Computed values

a Pt₄CuAl₃(100) slab (Fmmm, No. 69) (4.0 Å thin film) was studied in HSE06 (remark: doubtful: it includes the strain energy of another functional's geometry), where its surface energy equals 1.77 J/m2. Within HSE06, a CoPdAu₂Sn₄(010) slab (C2/m, No. 12) (8.3 Å thin film) (remark: doubtful: it includes the strain energy of another functional's geometry) is found to have a surface energy of 1.04 J/m2. Within HSE06, a stannic sulfide(110) slab (I4̄2d, No. 122) (10.1 Å thin film) is found to have a surface energy of 0.56 J/m2. an YAu(100) slab (Cmcm, No. 63) (9.2 Å thin film) was studied in HSE06 (remark: doubtful: it includes the strain energy of another functional's geometry), where its surface energy equals 1.11 J/m2. Within HISS, an Ag₂CdGeSe₃Te(010) slab (Cm, No. 8) (4.2 Å thin film) (remark: doubtful: it includes the strain energy of another functional's geometry) is found to have a surface energy of 0.41 J/m2. a Rh₃Ni(110) slab (Pmmm, No. 47) (6.5 Å thin film) was studied in PET-OMat-S (machine-learned potential), where its surface energy equals 1.96 J/m2. Within PET-MAD-S 1.6 (machine-learned potential), a Ti₃Ru₄Zn(112̄0) slab (R3̄m, No. 166) (4.3 Å thin film) is found to have a surface energy of 2.58 J/m2. The (010) surface of MgHf3Pt2 (Pmc21) (8.0 Å film) was studied in MS1 (remark: doubtful: it includes the strain energy of another functional's geometry), where its surface energy equals 1.64 J/m2. Within HSE06, a MnPt₇Ge₂(100) slab (I4/mmm, No. 139) (7.9 Å thin film) (remark: doubtful: it includes the strain energy of another functional's geometry) is found to have a surface energy of 1.70 J/m2. a TiW₄(110) slab (I4/m, No. 87) (14.9 Å thin film) was studied in r2SCAN, where its surface energy equals 3.99 J/m2. The (100) surface of Pd5Se4 (P21/c) (12.9 Å film) was studied in optB88-vdW (remark: doubtful: it includes the strain energy of another functional's geometry), where its surface energy equals 1.06 J/m2. Within HSE06, a Ca₄AuSnN₂(110) slab (Amm2, No. 38) (4.3 Å thin film) (remark: doubtful: it includes the strain energy of another functional's geometry) is found to have a surface energy of 0.84 J/m2.